titanium impurity at the (11-21)[1-100] symmetric tilt boundary in hexagonal close-packed ruthenium, most stable site, one solute atom per 0.84 nm² | r2SCAN | r_min(Ti–Ru) measured from the solute 2.55 Å | Bader charge of the Ti solute 1.45 e | volume of the Voronoi polyhedron around the Ti solute 14.0 Å3